When SnGeSi8C10 (Pm) is calculated with LDA (remark: doubtful: it includes the strain energy of another functional's geometry), the enthalpy of mixing ΔH_mix from the R3m end members SnSi4C5 and GeSi4C5 is -0.034 meV atom⁻¹.